Calculated properties

formula & case & functional & remark & +1/0 CTL referenced to the 4H-SiC VBM [eV] \\
\hline
C dangling bond (backed by three Si) with added OH near the interface of SiO2 on the polar faces of 4H-SiC & 0.9 Å into the 4H-SiC from interface 2, the C face, (000-1), of 4H-SiC against SiO2 & r2SCAN & one site in one model; one charge is only metastable; a lower structure may be missing; the same calculation in HSE06 missed its lab check & -0.06 \\